Computed values

Janus monolayer of SnS-type SnGeTe₂ with the GeTe half above and the SnTe half below, polar initial guess, then relaxed by PBEsol (remark: not checked against measurements) -> effective charge of a metal atom over its polar displacement 6.6 e